{"compound": "K₂NaIrH₆(110) surface", "space_group": "Fm3̄m", "system": "film thickness 5.7 Å", "method": "DFT-PBEsol", "surface energy γ [J/m²]": 0.4}